{"formula": "(110)-oriented HfTi2N3 surface", "sg": "I4/mmm", "case": "film thickness 4.3 Å", "xc": "MACE-MPA-0 (machine-learned potential)", "surface energy γ [J/m2]": 1.40}
{"formula": "CdZnF4", "sg": "Cmmm", "case": "(100) surface, 13.9 Å film", "xc": "PBE", "remark": "doubtful: it includes the strain energy of another functional's geometry", "surface energy γ [J/m2]": 0.57}